Calculated properties

compound, symmetry, functional, energy separation between the two highest valence bands [eV]
orthorhombic ZnTeO₃, Pbca, DFT-r2SCAN, 0.00
orthorhombic CsTaS₃, Pnma, r²SCAN+rVV10, 0.00
trigonal Na₂PtF₆, P321, DFT-r2SCAN, 0.00
monoclinic RbUO₃Cl, P2₁/m, DFT-r2SCAN, 0.26